When the loss of one H atom from adsorbed CH3CH2CH2C to the Rh(111) surface, leaving CH3CH2CHC* and H* is calculated with harmonic transition-state theory on optB88-vdW//rev-vdW-DF2 (remark: the same calculation in rev-vdW-DF2 missed its lab check on barriers), the log10 of the forward rate constant in s⁻¹ (200 °C) is 5.6, the log10 of the forward rate constant in s⁻¹ (300 °C) is 6.9, the log10 of the forward rate constant in s⁻¹ (400 °C) is 7.9 and the log10 of the backward rate constant in s⁻¹ (300 °C, per site at unit coverages) is 6.9.

When an In atom (bonded to 6 O; 2.97 Å from the defect) at interstitial H (charge +1; as a hydroxyl; nearest metals Zn at 2.4 Å, Zn at 2.4 Å, In at 2.5 Å, Ga at 2.6 Å and Ga at 2.9 Å) in non-crystalline InGaZnO4 formed by cooling at 3 kelvin per picosecond is calculated with r²SCAN (remark: not checked against measurements; a learned potential made the glass; includes a lasting rearrangement of the glass; without the cell's charged background, about 0.2 eV higher per unit of positive charge; with the core hole its sign may differ), the initial-state In 1s binding-energy shift (relative to its element's mean in the defect-free film) is -0.43 eV and the initial-state In 1s binding-energy shift (relative to the same atom without the defect) is 0.07 eV.

We ran rev-vdW-DF2//r2SCAN+rVV10 on atomic H adsorbed on bare Ge(111), with adatoms and rest atoms (2×2) (coverage 0.60 per nm²) (remark: the same calculation in r2SCAN+rVV10 missed its lab check; the gap nearly closes, so it's sensitive to the cell and method) and found that its adsorption energy (negative if bound) is -2.55 eV and its adsorption energy (against half a free H2 molecule) is -0.12 eV.

We ran CCSD(T)//ωB97X-D3(BJ) on the gas-phase dissociative electron attachment e⁻ + FeMe → Fe + CH3⁻ (remark: not checked against measurements; spin-contaminated) and found that its thermochemical threshold energy at 0 K is 1.64 eV.

We ran ωB97M-V/C-PCM//B3LYP-D4 on the reaction of F⁻ with the SiH(SiH3)2–Cl cluster model of halogen-etched Si that breaks the Si–Cl bond in water (3 further explicit waters, etchant at 1 mol/L, associative path) (remark: this method missed its lab check; the change with temperature is unreliable; rough, as its top isn't a saddle) and found that its log10 of the Eyring rate per bond in s⁻¹ (80 °C, 1 mol/L of etchant) is 5.9.

We ran r²SCAN on gallium(III) arsenide (GaAs) (F-43m) (in tension along [211], other stresses relaxed) and found that its transverse strain (along [01-1], at 1% tensile strain) is -0.3 %, its transverse strain (along [01-1], at 2.5% tensile strain) is -0.7 %, its transverse strain (along [01-1], at 5% tensile strain) is -1.2 %, its transverse strain (along [01-1], at 7.5% tensile strain) is -1.6 %, its transverse strain (along [01-1], at 10% tensile strain) is -1.9 % and its transverse strain (along [01-1], at 12.5% tensile strain) is -2.2 %.

We ran ωB97X-D3(BJ) on gaseous InF3(SMe2) (name: (dimethyl sulfide)trifluoroindium) and found that its largest F-In-S angle is 107 degrees.

We ran HSE06 (relaxed in HSE06) on F on O's site in amorphous Ga2O3 (at an O site originally bonded to Ga at 1.82 Å, Ga at 1.84 Å, Ga at 1.89 Å) (remark: a learned potential made the glass; not checked against measurements; one site in one model; the ion has left its site, so it's more like an interstitial near a neutral vacancy) and found that its transition level below conduction band (+1/-1) is 0.04 eV.

When the reaction SiMe3(NMe2) → SiMe3* + NMe2* (SiMe3(NMe2) = (dimethylamino)trimethylsilane) on a-Al2O3 with 7.2 F/nm² (1.11 nm² cell) is calculated with r2SCAN+rVV10 (remark: a product has no bond to the surface, and might desorb; one patch of a glass that a learned potential made; the slab has a lower form), the length of the new Si-F bond in the product is 1.63 Å and the length of the new N-Al bond in the product is 1.89 Å.

We ran r²SCAN on a Cl substitutional on N in wurtzite aluminium nitride (charge 0) (remark: such values missed their lab check, which had only other elements) and found that its initial-state Al 2p binding-energy shift from the perfect crystal (one atom 2.1 Å from the defect's centre) is 0.31 eV, its initial-state Al 2p binding-energy shift from the perfect crystal (one atom 2.3 Å from the defect's centre) is 0.38 eV, its initial-state Al 2p binding-energy shift from the perfect crystal (mean over 2 atoms 2.4 Å from the defect's centre) is 0.37 eV and its initial-state Al 2p binding-energy shift from the perfect crystal (mean over 2 atoms 3.3 Å from the defect's centre) is 0.08 eV.

When the gas-phase ion-pair formation e⁻ + CrO2Me2 → CrO2Me⁻ + CH3⁺ + e⁻ is calculated with CCSD(T)//ωB97X-D3(BJ) (remark: not checked against measurements; some of this molecule's thresholds have a large triples correction), the thermochemical threshold energy at 0 K is 9.75 eV.

We ran ωB97X-D3(BJ) on gaseous Si(OMe)2(OtBu)⁻ (singlet, anion of: (tert-butoxo)dimethoxosilicon) and found that its shortest Si-O distance (center to ligand) is 1.721 Å, its longest Si-O distance (center to ligand) is 1.760 Å, its smallest O-Si-O angle is 94 degrees and its largest O-Si-O angle is 100 degrees.

When a vacancy on In's site in zinc-blende InP (F-43m) (charge -3, no free-carrier scattering, 1e20 defects/cm³) is calculated with HSE06 (partly with r2SCAN force constants) + T-matrix and Boltzmann transport (remark: the same calculation in r2SCAN missed its lab check on dopants that give free carriers; the defect's scattering is probably a little low; the change in the bonds probably reaches beyond the atoms calculated; from a small supercell, whose images affect the defect strongly; a lower structure may have been missed; this charge state may not be the stable one), the lattice thermal conductivity at 300 K (free paths limited by boundaries to 20 nm) is 2.97 W/(m K), the lattice thermal conductivity at 300 K (free paths limited by boundaries to 100 nm) is 5.24 W/(m K) and the lattice thermal conductivity at 300 K (free paths limited by boundaries to 1000 nm) is 8.82 W/(m K).

We ran LAK + defect scattering theory on interstitial Ni in Ni5Al3 (Cmmm) (with the a axis shorter than b) (remark: not checked against measurements; a host atom left its site as it relaxed) and found that its residual resistivity in the dilute limit (averaged over directions) is 26.2 μΩ cm per at.%.

We ran r²SCAN on an extra Rh atom in amorphous HfSiO4 (charge 0, mean over cells) (remark: a learned potential made the glass) and found that its Bader charge of Rh (at the start of migration) is 0.19 e, its net spin moment (at the start of migration) is 1 μB, its distance from Rh to its nearest atom (at the start of migration) is 2.14 Å and its strain energy of the glass (at the start of migration) is 1.15 eV.

When a Ca substitutional on Pb in orthorhombic lead zirconium oxide (on the 4h site with 8 O neighbours at a mean 2.73 Å, with the pure elements as reservoirs) is calculated with rev-vdW-DF2 with HSE06 band edges (remark: not checked against measurements), the formation energy with Fermi level in mid gap is -3.95 eV and the most stable charge with Fermi level in mid gap is 0.00 e.

When the reaction O-Zr(NMe2)3* + O3 → O-Zr(NMe2)2(NMeCH2-OOOH)* (oxidant's insertion; following O-H* + Zr(NMe2)4 → O-Zr(NMe2)3* + HNMe2; the grafted Zr is bonded to two O of the surface) on hydroxylated monoclinic ZrO2(-111), with 4.5 bridging OH per nm² (1.33 nm² cell) is calculated with r2SCAN+rVV10 (remark: not checked against measurements; a higher saddle may lie on the way; a lower path may exist; one determinant describes ozone poorly), the transition-state energy (relative to the separated reactants) is -0.48 eV and the reverse barrier is 1.77 eV.

We ran r2SCAN+rVV10 on the etch step HCl(g) → Cl (on 3 Cu) + H (on 3 Cu) (HCl breaking its H-Cl bond) on clean Cu(111) surface (0.88 nm² cell) and found that its Bader charge of the reacting Cl atom at the transition state is -0.42 e and its Bader charge of the reacting H atom at the transition state is 0.10 e.

When GaMe3 adsorbed on amorphous HfO2 with 6.7 F per nm² (coverage 0.84 per nm², intact) is calculated with r2SCAN+rVV10 (remark: not checked against measurements; one small patch, and a learned potential made the glass; the surface is metastable, as it has a lower form), the adsorption energy (negative if bound) is -1.27 eV.

When lithium metatantalate (LiTaO3) (R3c) (LiNbO3-type structure, in tension along [0001], other stresses relaxed) is calculated with r²SCAN (remark: past the first instability in r2SCAN), the transverse strain (perpendicular to the load and to [2-1-10], at 15% tensile strain) is -2.9 %, the transverse strain (perpendicular to the load and to [2-1-10], at 17.5% tensile strain) is -3.2 %, the transverse strain (perpendicular to the load and to [2-1-10], at 20% tensile strain) is -3.2 %, the transverse strain (perpendicular to the load and to [2-1-10], at 22.5% tensile strain) is -3.1 %, the transverse strain (perpendicular to the load and to [2-1-10], at 25% tensile strain) is -3.0 % and the transverse strain (perpendicular to the load and to [2-1-10], at 27.5% tensile strain) is -2.8 %.

We ran r²SCAN on an O atom (bonded to 1 In, 1 Ga and 1 Zn; 3.39 Å from the defect) at an O vacancy holding one H (charge +1; as H on metal; the missing O was bonded to 3 In; nearest metals In at 2.1 Å, In at 2.1 Å, In at 2.6 Å, In at 3.3 Å and Zn at 3.5 Å) in amorphous mixed oxide of indium, gallium and zinc in the atomic proportions 2:1:2 (remark: not checked against measurements; a learned potential made the glass; without the cell's charged background, about 0.2 eV higher per unit of positive charge; with the core hole its sign may differ) and found that its initial-state O 1s binding-energy shift (relative to its element's mean in the defect-free film) is 0.43 eV and its initial-state O 1s binding-energy shift (relative to the same atom without the defect) is 0.02 eV.

We ran r2SCAN on r2SCAN+rVV10 geometries on reacted Mo(CO)6 (split into C5MoO5 (on Si) and CO (on Si)) on bare Si(100), with buckled dimers (p(2×2)) (coverage 0.85 per nm²) (remark: other products may be lower) and found that its shift of the vacuum level by the adsorbate (relative to the adsorbate-free surface) is -0.03 eV.

We ran PW6B95-D3(BJ)//ωB97X-D3(BJ) on the gas-phase reaction Ru(chd)(CO)2 + Si(OH)(OSiH3)3 → RuH(OSi(OSiH3)3)(chd)(CO)2 (second reactant: a molecular model of a lone silanol; surface modeled: silica; chd: 1,3-cyclohexadiene) (remark: not checked against measurements; the path may end in a higher isomer of the product) and found that its reaction enthalpy at 298 K is -37.8 kJ/mol.

We ran rev-vdW-DF2 on an ordered monolayer of the phosphonic acid C11H25O4P (R-PO(OH)2 → RPO3H* + ½ H2, R = 11-hydroxyundecyl) on bare W(110) surface (3.54 molecules per nm², 1 per cell) (remark: not checked against measurements) and found that its reaction energy per molecule (from the uncoated surface and the gas, negative if favourable) is -3.62 eV, its reaction energy per area (from the uncoated surface and the gas, negative if favourable) is -12.8 eV/nm² and its work function of the uncoated surface is 5.06 eV.

When an isolated pair of neutral Si and As atoms (lowest electronic state found, head-on collision, by centre-of-mass energy) is calculated with scalar-relativistic PBE0 (remark: not checked against measurements), the distance of closest approach (at 1000 eV) is 0.4868 Å and the distance of closest approach (at 3000 eV) is 0.3215 Å.

When wurtzite GaN with Zn on 4.17% of the cation sites and Hf on 4.17% of the cation sites (stress-free, one quasi-random Ga44Zn2Hf2N48 cell, uniform polarization reversal through the layered hexagonal structure) is calculated with LDA (remark: the same calculation in r2SCAN+rVV10 missed its lab check; real films switch at far lower fields), the intrinsic coercive field from the path's steepest slope (forward) is 36.4 MV/cm and the intrinsic coercive field from the path's steepest slope (backward) is 35.4 MV/cm.

When C_i at the θ-CuAl2 (101)[010] STGB (4.34 solute atoms per nm²) is calculated with r2SCAN + Landauer transport (remark: this method missed its lab check on pure metals' clean boundaries; a lower structure of the clean boundary exists), the specific resistance added to the clean boundary's is 0.441 fΩ m², the specific resistance is 1.11 fΩ m², the mean electron reflection probability is 52.0 % and the Landauer conductance per area is 0.4685 ×10¹⁵ S/m².

When the gas-phase dissociation Ir(SiH3)(CO)2 → Ir(CO)2 + SiH3 is calculated with B2GP-PLYP-D3(BJ)//ωB97X-D3(BJ) (remark: not checked against measurements; includes a large, rough spin-orbit shift), the bond dissociation energy at 0 K is 3.02 eV.

We ran ωB97M-V//ωB97X-D3(BJ) on gaseous Nb(NH2)2 (name: diamidoniobium) and found that its Nb 5s share of the orbital emptied by vertical ionization is 50 %, its Nb 4d share of the orbital emptied by vertical ionization is 42 %, its share of the orbital emptied by vertical ionization that lies outside the free atoms' occupied shells is 4 % and its root-mean-square radius of the orbital emptied by vertical ionization is 1.7 Å.

We ran r2SCAN+rVV10 on the etch step (*O)2Si(CH3)2 + HF(g) + HF(g) → (*O)SiF(CH3)2 + *OH + HF(g) (HF breaking the Si-O back bond, with a second HF as the proton's relay) on a-SiO2 with a surface Si-CH3 concentration of 4.1 × 10¹⁴ cm⁻² (at the Si that starts bonded to O at 1.64, O at 1.65, C at 1.84 and C at 1.85 Å, whose 1.65 Å bond breaks, 1.45 nm² cell) (remark: one patch of a glass that a learned potential made; one site of one small amorphous model) and found that its zero-point correction to the activation barrier (from the adsorbed state) is 0.03 eV, its zero-point correction to the transition-state energy (relative to the separated reactants) is 0.19 eV and its zero-point correction to the co-adsorption energy of both molecules before reaction is 0.16 eV.

We ran RPBE//rev-vdW-DF2 on SiBrCH3(ads) on HfSi(210) (Si-term., b < c < a) (remark: the same calculation in rev-vdW-DF2 missed its lab check; some starts fell apart, so it may be short-lived) and found that its formation energy (against CH4(g), SiH4(g), HBr(g) and H2(g)) is -0.82 eV.

We ran rev-vdW-DF2 on an adsorbed O atom on NiAl(110) with mixed Al–Ni termination (the most weakly bound atom of an adsorbed layer of 10.0 O atoms/nm² (7 per cell), with the others left on the surface, most stable site) and found that its largest displacement of a host atom (in the cell, from all its O atoms together) is 0.55 Å and its strain energy of the host lattice (in the cell, from all its O atoms together) is 2.81 eV.